Calculated properties

When YMn3Al4O12 in Im-3 is calculated with r2SCAN+U and HSE06, the high-frequency relative permittivity is 4.31, the lattice contribution to the permittivity ε_latt is 14.5, the optical index n is 2.08, the linear birefringence is 0.000, the reflectance in the transparent region below the gap is 0.122 and the electronic polarisability is 23.1 Å³ per formula unit. We ran r2SCAN and HSE06 on triclinic GdRuO4 in P-1, No. 2 and found that its frequency ω of the strongest infrared-active mode is 414 cm^-1, its IR intensity of the most intense mode is 1229 km/mol, its IR intensity summed over all modes is 10821 km/mol and its maximum polar LO phonon wavenumber is 777 cm^-1. When rhombohedral Cu3TaTeSe3 in R3m, No. 160 is calculated with r2SCAN (remark: signs depend on the cell's orientation), the clamped-ion electro-optic coefficient r33 is -1.48 pm/V, the clamped-ion electro-optic coefficient r13 is 0.88 pm/V, the clamped-ion electro-optic coefficient r51 is 0.85 pm/V and the clamped-ion electro-optic coefficient r22 is 0.27 pm/V. When Ba2TeSe5 in Cm is calculated with r2SCAN+rVV10, the avg. on-site spring constant k of Ba is 46 N/m, the avg. on-site spring constant k of Te is 105 N/m and the avg. on-site spring constant k of Se is 81 N/m. When electrons in triclinic Li3BP2O8 in P-1, No. 2 is calculated with HSE06 with spin–orbit coupling, the Seebeck coefficient α for a doping density of 1e+18/cm³ at 900 K is -574 μV K⁻¹, the Seebeck coefficient α for a doping density of 1e+19/cm³ at 900 K is -377 μV K⁻¹ and the Seebeck coefficient α for a doping density of 1e+20/cm³ at 900 K is -189 μV K⁻¹. We ran r2SCAN on rhombohedral TiMoC2 in R3m, No. 160 and found that its vibrational free energy at 50 K is 84 meV per atom, its vibrational free energy at 100 K is 84 meV per atom, its vibrational free energy at 200 K is 79 meV per atom, its vibrational free energy at 298 K is 69 meV per atom, its vibrational free energy at 600 K is 5 meV per atom and its vibrational free energy at 1000 K is -133 meV per atom. When monoclinic Ag3Mg2PtO6 in C2/m, No. 12 (at a temperature of 300 K) is calculated with r2SCAN, the cutoff frequency for 50% of the phonon heat transport is 50 cm^-1 and the cutoff frequency for 90% of the phonon heat transport is 189 cm^-1. We ran r2SCAN with spin–orbit coupling on tetragonal Sr2PdTiO6 in I4/m, No. 87 (remark: The undoped crystal's own electrons and holes change the coefficient by 10 μV/K or more up to 10¹⁸ per cm³ at 600 K and up to 10¹⁹ at 900 K, and the second set's often at heavier doping and lower temperature too. Those values, of which some even have their sign reversed, hang on the gap, and on giving electrons and holes the same relaxation time. r2SCAN usually makes a gap too narrow. HSE06 gives these bands a gap of 2.27 eV) and found that its intrinsic charge-carrier density (n_i, 600 K) is 2.6e+16 cm⁻³ and its intrinsic charge-carrier density (n_i, 900 K) is 1.3e+18 cm⁻³.